DFT results

MoOCl3(a) → MoOCl2(a) + Cl(a) on the Mo(110) surface with a preadsorbed chlorine density of 8.0 atoms/nm², A = 1.12 nm² / harmonic transition-state theory on rev-vdW-DF2 (remark: this method missed its lab check on clean surfaces' barriers; the layer rearranges into a higher form than its reference, and a lower one may exist; the barrier may be too high, as the path starts above the reactants' lowest state; may be too fast, as any rise to the separated fragments isn't counted) / log10 k_fwd (s⁻¹) at 200 °C 3.5 / log10 k_fwd (s⁻¹) at 300 °C 5.2 / log10 k_fwd (s⁻¹) at 400 °C 6.4
reaction Ru(PhEt)(chd)* → Ru(cyclo[CH2CHCHCHCHCH])(PhEt)* + H* on Ru(10-15) precovered with 11.8 H per nm², 1.69 nm² cell, PhEt: ethylbenzene, chd: 1,3-cyclohexadiene / harmonic transition-state theory on RPBE//rev-vdW-DF2 (remark: an adsorbate's ring lies on the surface, and has nearly left its metal; the barrier may be too low, as DFT didn't follow the whole path; may be too fast, as any rise to the separated fragments isn't counted) / log10 k_fwd (s⁻¹) at 200 °C 7.6 / log10 k_fwd (s⁻¹) at 300 °C 8.4 / log10 k_fwd (s⁻¹) at 400 °C 9.1
reaction CH3* → CH2* + H* on Al/Sc-terminated Al3Sc(111) with 8.6 CH3 per nm² preadsorbed, A = 1.16 nm² / harmonic transition-state theory on rev-vdW-DF2 (remark: this method missed its lab check on clean surfaces' barriers) / log10 k_fwd (s⁻¹) at 200 °C 2.7 / log10 k_fwd (s⁻¹) at 300 °C 4.5 / log10 k_fwd (s⁻¹) at 400 °C 5.8 / log10 of the reverse reaction rate per site in s⁻¹ at unit coverages and 300 °C 2.7
the reaction Rh(acac)(cod)* → Rh(CH3C(O)CHC(CH2)O)(cod)* + H* on Rh(111) precovered with 10.2 Si per nm², 1.57 nm² cell, acac: acetylacetonate, cod: 1,5-cyclooctadiene / harmonic transition-state theory on optB88-vdW//rev-vdW-DF2 (remark: the same calculation in rev-vdW-DF2 missed its lab check on clean surfaces' barriers; a bond is so stretched that an adsorbate may be little more than its pieces; an adsorbed state may be short-lived; may be too fast, as any rise to the separated fragments isn't counted) / log10 k_fwd (s⁻¹) at 200 °C 0.9 / log10 k_fwd (s⁻¹) at 300 °C 3.0 / log10 k_fwd (s⁻¹) at 400 °C 4.5